Calculated properties

Within transition-state theory on HSE06-D3(BJ)//r2SCAN+rVV10 with a ωB97M-V cluster correction, the reaction Ge-H* + MoO2Cl2 → Ge-MoO2Cl* + HCl (ligand exchange on a hydrogen-ended surface) on Ge(111), with one H on each top Ge atom (1.25 nm² cell) (remark: not checked against measurements) is found to have a log10 of the number of barrier crossings per second per free site from the gas at 1 Torr, 100 °C of -10.7, a log10 of the number of barrier crossings per second per free site from the gas at 1 Torr, 200 °C of -8.2, a log10 of the number of barrier crossings per second per free site from the gas at 1 Torr, 300 °C of -6.5, a log10 of the number of barrier crossings per second per free site from the gas at 1 Torr, 400 °C of -5.3, a log10(k/s⁻¹) from the adsorbed state at 100 °C of -4.5 and a log10(k/s⁻¹) from the adsorbed state at 200 °C of -0.9.
The etch step (*CH2)(*O)2SiF + H2O(g) → (*CH2)(*O)SiF(OH) + *OH (H2O breaking the Si-O back bond; CH2 in place of one of the site's O neighbours) on α-cristobalite SiO2 cut along the (101) plane and hydroxylated to 4.9 Q³ Si–OH groups per nm² (1.63 nm² surface cell) was studied in transition-state theory on HSE06-D3(BJ)//r2SCAN+rVV10 with a ωB97M-V cluster correction (remark: r2SCAN+rVV10 missed its lab check on barriers; a higher saddle may lie on the way), where its decadic logarithm of the barrier-crossing frequency per vacant site in s⁻¹ from the gas at 1 Torr and 25 °C equals -18.4, its decadic logarithm of the barrier-crossing frequency per vacant site in s⁻¹ from the gas at 1 Torr and 250 °C equals -9.9, its decadic logarithm of the barrier-crossing frequency per vacant site in s⁻¹ from the gas at 1 Torr and 600 °C equals -5.2, its log10(k/s⁻¹) for barrier crossing from the adsorbed state at 25 °C equals -17.5, its log10(k/s⁻¹) for barrier crossing from the adsorbed state at 250 °C equals -5.1 and its log10(k/s⁻¹) for barrier crossing from the adsorbed state at 600 °C equals 1.4.
The etch step (*Si)2(*SiF)SiF + H2O(g) → (*Si)2(*SiF)Si(OH) + HF(g) (H2O replacing F) on F-terminated Si(100)-(2×1) (one F per dimer atom) (1.18 nm² surface cell) was studied in transition-state theory on HSE06-D3(BJ)//r2SCAN+rVV10 with a CCSD(T) cluster correction (remark: r2SCAN+rVV10 missed its lab check on barriers), where its decadic logarithm of the barrier-crossing frequency per vacant site in s⁻¹ from the gas at 1 Torr and 25 °C equals -11.3, its decadic logarithm of the barrier-crossing frequency per vacant site in s⁻¹ from the gas at 1 Torr and 250 °C equals -5.5, its decadic logarithm of the barrier-crossing frequency per vacant site in s⁻¹ from the gas at 1 Torr and 600 °C equals -2.3, its log10(k/s⁻¹) for barrier crossing from the adsorbed state at 25 °C equals -9.2, its log10(k/s⁻¹) for barrier crossing from the adsorbed state at 250 °C equals -0.1 and its log10(k/s⁻¹) for barrier crossing from the adsorbed state at 600 °C equals 4.8.
Within transition-state theory on rev-vdW-DF2//r2SCAN+rVV10, the reaction SiH4(g) → SiH3* + H* (dissociative adsorption) at two neighbouring rebonded atoms at a step's foot (bare Ge and bare Ge) on otherwise hydrogen-terminated Si(001) 2x1 surface with rebonded SB-type steps (4.73 nm² surface cell) (remark: r2SCAN+rVV10 missed its lab check on barriers) is found to have a log10 of the number of barrier crossings per second per free site from the gas at 1 Torr, 600 °C of 4.7, a log10 of the number of barrier crossings per second per free site from the gas at 1 Torr, 800 °C of 4.5, a log10 of the number of barrier crossings per second per free site from the gas at 1 Torr, 1000 °C of 4.4, a log10(k/s⁻¹) from the adsorbed state at 400 °C of 10.9, a log10(k/s⁻¹) from the adsorbed state at 600 °C of 11.1 and a log10(k/s⁻¹) from the adsorbed state at 800 °C of 11.3.
Within transition-state theory on r2SCAN+rVV10, the reaction N-Hf(NEtMe)3* + NH3 → N-Hf(NH2)(NEtMe)2* + HNEtMe (co-reactant's ligand exchange; following N-H* + Hf(NEtMe)4 → N-Hf(NEtMe)3* + HNEtMe; the grafted Hf is bonded to one NH and one NH2 of the surface) on β-Si3N4(0001) with 6.0 NH2 and 6.0 NH per nm² (1.50 nm² cell) (remark: this method missed its lab check on barriers) is found to have a log10 of the number of barrier crossings per second per free site from the gas at 1 Torr, 100 °C of -0.4, a log10 of the number of barrier crossings per second per free site from the gas at 1 Torr, 200 °C of 0.2, a log10 of the number of barrier crossings per second per free site from the gas at 1 Torr, 300 °C of 0.6, a log10 of the number of barrier crossings per second per free site from the gas at 1 Torr, 400 °C of 0.9, a log10(k/s⁻¹) from the adsorbed state at 100 °C of 1.8 and a log10(k/s⁻¹) from the adsorbed state at 200 °C of 4.2.
The reaction SiCl2(g) + CH3* → CH2(SiHCl2)* (insertion in a surface bond) at a surface C atom at a step's edge on otherwise hydrogen-covered (0001) face of 4H-SiC with bilayer steps (H bonded to a neighbouring C, A = 2.62 nm² per cell) was studied in transition-state theory on HSE06-D3(BJ)//r2SCAN+rVV10 (remark: not checked against measurements), where its log10 of the number of barrier crossings per second per free site from the gas at 1 Torr, 1100 °C equals -3.9, its log10 of the number of barrier crossings per second per free site from the gas at 1 Torr, 1350 °C equals -2.9, its log10 of the number of barrier crossings per second per free site from the gas at 1 Torr, 1600 °C equals -2.1, its log10(k/s⁻¹) from the adsorbed state at 1100 °C equals 4.9, its log10(k/s⁻¹) from the adsorbed state at 1350 °C equals 6.1 and its log10(k/s⁻¹) from the adsorbed state at 1600 °C equals 7.0.